* Ga₉Ge₂SiBiAs₅ (#5): r2SCAN modulus of rigidity (G) 28 GPa, Young's modulus 73 GPa
* ScPtGe (Pnma), (101) surface, slab: large: r2SCAN r²SCAN adsorption energy of O -1.33 eV
* Na₃SF (#204): HSE06 theoretical direct band gap 3.72 eV
* La2Bi4O9 (P-1): r2SCAN enthalpy of formation -2.11 eV/atom
* Hf₂TiOs₂Pt₂ (#139): r2SCAN magnetization M 0.00 Bohr magnetons per atom
* LiRhCdSn (R-3m), (01-12) surface: r2SCAN (remark: on (01−12), nearest to Rh) Ea(H₂* dissociation, r2SCAN) 0.53 eV, r2SCAN H₂(g) dissociative chemisorption barrier 0.45 eV, r2SCAN saddle-point energy for H₂ dissociation 0.45 eV
* Ti₃Co₄Ga (#166), (011̄8) slab: r2SCAN specific surface energy 2.37 J/m^2
* Hf₇WC₈ (#225): r2SCAN enthalpy of formation -0.95 eV/atom
* Ba2GaNbO6 (P63/mmc), (11-22) surface: r2SCAN specific surface energy 1.25 J/m^2
* TiTa₂Au (#129), (0 0 1) slab: r2SCAN (remark: on (001), O next to Ti, H to Au) r2SCAN H₂O(g) dissociative chemisorption barrier 0.76 eV, Ea(H₂O* dissociation, r2SCAN) 1.06 eV, r2SCAN saddle-point energy for H₂O dissociation 0.76 eV
* LiAl₄Sb₄I (#31): r2SCAN+rVV10 theoretical direct band gap 1.55 eV
* Pb₃SnTe₄ (#25): r2SCAN+rVV10 magnetization M 0.00 Bohr magnetons per atom
* Na₂MgSiS₄ (#121): HSE06 theoretical direct band gap 4.54 eV
* KInO2 (R-3m): r2SCAN enthalpy of formation -1.82 eV/atom
* KCu₃S₂ (#166): r2SCAN magnetization M 0.00 Bohr magnetons per atom
* BaMgI₄ (#88), (1 1 2) slab: r2SCAN+rVV10 E_vac − E_VBM 6.53 eV